Calculated properties

adsorbed SiClOH on Si-terminated tetragonal MoSi₂(112)
functional: optB88-vdW//rev-vdW-DF2
remark: the same calculation in rev-vdW-DF2 missed its lab check
ΔEf [H₂O(g)/SiH₄(g)/HCl(g)/H₂(g) reference]: -2.31 eV

NH₂ on Mo/N-terminated β-Mo₂N(001)
functional: RPBE//rev-vdW-DF2
remark: the same calculation in rev-vdW-DF2 missed its lab check
E_form using NH₃ gas and H₂ gas as references: -0.49 eV

one N atom replacing one O atom in a-InGaZnO₄ at a reduced density of 4.75 g/cm³, EF = EC, relative to ½N₂ and ½O₂, O site bonded in the pristine host to Zn at 1.95, 2.00 and 2.05 Å and In at 2.06 Å
functional: DD-PBE0
remark: a learned potential made the glass; not checked against measurements, and a related check on crystals missed; one site in one model
E_f (q = +1): 6.39 eV
E_f (q = -1): 3.51 eV

CCCCC adsorbed on Al/Ir-terminated IrAl(110)
functional: optB88-vdW//rev-vdW-DF2
remark: the same calculation in rev-vdW-DF2 missed its lab check
E_form using CH₄ gas and H₂ gas as references: 9.77 eV

(N₂)_i in amorphous In–Ga–Zn–O (In:Ga:Zn = 4:1:1), void-adjacent site where it sits as molecular N₂ in charge state 0, neither N bonded to a metal, EF at the CBM, relative to N₂ gas
functional: HSE06
remark: a learned potential made the glass; not checked against measurements; without dispersion; one site in one model
E_f (q = 0): 1.48 eV

CH₃CH₂CHC adsorbed on the Ru(101̄1) surface
functional: optB88-vdW//rev-vdW-DF2
remark: the same calculation in rev-vdW-DF2 missed its lab check
E_form using CH₄ gas and H₂ gas as references: 2.17 eV

+2 charged peroxide defect (self-trapped holes) in amorphous indium gallium zinc oxide (In:Ga:Zn = 1:4:1), on atoms within a few Å of an O site at the top of the valence band, originally bonded to Ga at 1.84 Å, Zn at 2.04 Å, Ga at 2.18 Å, In at 2.27 Å, Fermi level at the conduction band minimum, against the perfect film
functional: r²SCAN
remark: a learned potential made the glass; not checked against measurements, and a related check on crystals missed; one site in one model; includes a lasting rearrangement of the glass
E_f (q = +2): 3.20 eV

NH₂ adsorbed on Rh(111) already carrying 2.0 CH₂CHCH₂ adsorbates per square nanometre, lateral cell area: 1.01 nm²
functional: RPBE//rev-vdW-DF2
remark: the same calculation in rev-vdW-DF2 missed its lab check on clean surfaces
E_form using NH₃ gas and H₂ gas as references: 0.19 eV
change in adsorption energy relative to the clean surface (positive = weaker binding): 0.12 eV

AlHCl* on Al/Sc-terminated Al₃Sc(111)
functional: rev-vdW-DF2
remark: this method missed its lab check
E_f relative to Al(s) and HCl(g): -1.93 eV

W vacancy in amorphous WN, site-averaged
functional: PBEsol on r²SCAN geometries
remark: not checked against measurements; a learned potential made the glass; sites were chosen for an easy hop of the host's atom
energy of formation with respect to bulk W: 1.71 eV

(O₂)_i in amorphous In–Ga–Zn–O (In:Ga:Zn = 2:1:3), void-adjacent site where it sits as triplet O₂ in charge state 0, neither O bonded to a metal, EF at the CBM, relative to O₂ gas
functional: HISS
remark: a learned potential made the glass; not checked against measurements, and a related check on crystals missed; without dispersion; one site in one model
E_f (q = 0): 0.67 eV
E_f (q = -1): -0.01 eV
E_f (q = -2): -1.06 eV

N-vacancy defect near the interface between Si₃N₄ and Si(001), a-Si₃N₄, 0.2 Å from interface 2, 3-Si-bonded site, EF at Si VBM, chemical potential from the N₂ molecule
functional: HSE06
remark: one site in one model; not checked against measurements
E_f (q = +3): 2.02 eV
E_f (q = +2): 2.10 eV
E_f (q = 0): 2.73 eV
E_f (q = -1): 3.44 eV